compound	space group	case	theory	electron work function [eV]
Co-Ni-Zn compound CoNi2Zn	P4/mmm	(110) face, film thickness 5.3 Å	r²SCAN	4.7